Calculated properties

We ran DFT (r2SCAN) on C2Nb2Ti [C2/c] and found that its G is 99.8 GPa, its elastic modulus (E) is 259 GPa, its transverse contraction ratio is 0.30, its density is 6.64 g/cm3, its bulk modulus is 210 GPa and its universal elastic anisotropy index is 0.82. We ran DFT (r2SCAN) on rhombohedral YOF [R-3m] and found that its incompressibility is 146 GPa. When Ti3TaRu2 [P4/mmm] is calculated with DFT (r2SCAN), the ε1 at 633 nm is 11 and the imaginary dielectric function ε2(633 nm) is 34. When C5H9NO [P21/c] is calculated with r²SCAN+rVV10, the average partial charge on carbon by Bader partitioning is 0.43 e, the average partial charge on hydrogen by Bader partitioning is 0.05 e, the average partial charge on oxygen by Bader partitioning is -1.27 e and the average partial charge on nitrogen by Bader partitioning is -1.29 e. When Cl6KRbZn2 [C2/c] is calculated with r²SCAN+rVV10, the average partial charge on rubidium by Bader partitioning is 0.88 e, the average partial charge on potassium by Bader partitioning is 0.88 e, the average partial charge on zinc by Bader partitioning is 1.18 e and the average partial charge on chlorine by Bader partitioning is -0.69 e. We ran DFT (r2SCAN) on B4TiW [Immm] and found that its volume-normalized absorption cross section of a small nanosphere in water (400–700 nm) is 20 μm²/μm³ and its volume-normalized absorption cross section of a small nanosphere in water (700–1350 nm) is 3.0 μm²/μm³. We ran DFT (r2SCAN) on CuCoS2 [R-3m] and found that its closest Cu–S contact distance is 2.14 Å and its closest Co–S contact distance is 2.25 Å. When Ag3In [C2/m] is calculated with DFT (r2SCAN), the principal EFG component Vzz at the In site is 2.50 ×10²¹ V/m², the asymmetry parameter η of the In EFG tensor is 0.13, the size of the In NMR quadrupolar coupling CQ is 46.6 MHz and the highest-frequency In NQR line is 7.75 MHz.